r2SCAN-D4//ωB97X-D3(BJ) gives the gas-phase dissociative ionization e⁻ + ZnMe(iPr) → ZnMe + iPr⁺ + 2 e⁻ (remark: not checked against measurements) a thermodynamic energy threshold E_thr at 0 K of 9.83 eV.
HSE06 on r2SCAN geometries predicts that an O atom (neighbours Zn at 2.03 Å (which has 4 O), Zn at 2.06 Å (4 O), In at 2.24 Å (5 O), In at 2.26 Å (5 O); 2.94 Å from the defect) at an O vacancy (charge +1; the missing O was bonded to 4 In; nearest metals In at 2.0 Å, In at 2.0 Å, In at 2.3 Å, In at 3.6 Å and In at 3.7 Å) in amorphous In-Ga-Zn oxide (In:Ga:Zn = 5:1:3) (remark: a learned potential made the glass; it may ionize in a larger cell; this form is never the stable one in HSE06) has a Ns↑ − Ns↓ in the atom's PAW sphere of 0.004 electrons and an on-site p spin magnetisation within the PAW radius of 0.034 electrons.